DFT results

Formula	Symmetry	Case	Functional	Mean isomer shift against CaSnO3 or SnO2 [mm/s]
Pd12AuSn3	P4/mmm	119Sn Mössbauer spectrum	r²SCAN	1.61
La12Sn3Zn	P4/mmm	119Sn Mössbauer spectrum	r²SCAN	1.78
InNi3Sn5	C2/m	119Sn Mössbauer spectrum	r²SCAN	2.28
Ca2Sn3O8	C2/m	119Sn Mössbauer spectrum	r²SCAN	0.22
CaRu4Sn6	I-42m	119Sn Mössbauer spectrum	r²SCAN	1.93
ordered SnSe0.5S1.5	Cm	119Sn Mössbauer spectrum	r2SCAN+rVV10	1.16
Co2MgSn4	R-3m	119Sn Mössbauer spectrum	r²SCAN	1.79
Bi2CsKSn2	P3m1	119Sn Mössbauer spectrum	r2SCAN+rVV10	2.48
F16Sn7	C2/c	119Sn Mössbauer spectrum	r2SCAN+rVV10	3.13
Ho7Co6Sn23	P-3m1	119Sn Mössbauer spectrum	r²SCAN	2.12
SrY2Sn9	P4/mmm	119Sn Mössbauer spectrum	r²SCAN	2.52
Na2Sn3Te6	C2/m	119Sn Mössbauer spectrum	r2SCAN+rVV10	2.39
Ba3In8Sn3	Immm	119Sn Mössbauer spectrum	r²SCAN	2.65
Ca4N2Sn3Sr3	Cmmm	119Sn Mössbauer spectrum	r²SCAN	1.94
BaNdSn2S6	Pmc21	119Sn Mössbauer spectrum	r²SCAN	1.90
Ba2Bi2Sn3	C2/m	119Sn Mössbauer spectrum	r2SCAN+rVV10	2.55